DFT results

H6Na5Rb (P-62m, hexagonal) / GGA-PBEsol (remark: doubtful: the cell and its end members may not have kept one structure) / mixing enthalpy with respect to P63/mmc NaH and P63/mmc RbH: 35.3 meV atom⁻¹